DFT results

- glassy InGaZnO4, O atom (bonded to 3 In; 3.47 Å from the defect) at interstitial H (charge -1; as H on metal; nearest metals In at 1.9 Å, Ga at 2.0 Å, Zn at 2.6 Å, Ga at 3.1 Å and Zn at 3.4 Å): HSE06 on r²SCAN geometries (remark: such values missed their lab check; a learned potential made the glass; usually not the lowest form at this charge) ¹⁷O quadrupole coupling constant (C_Q) 5.56 MHz
- clean α-Al2O3(0001) surface, reacted HCl (split into Cl (on Al) and H (on O)), surface coverage 0.73 nm⁻²: r²SCAN on r²SCAN+rVV10 geometries (remark: other products may be lower) ΔVL on adsorption with respect to the adsorbate-free substrate 0.67 eV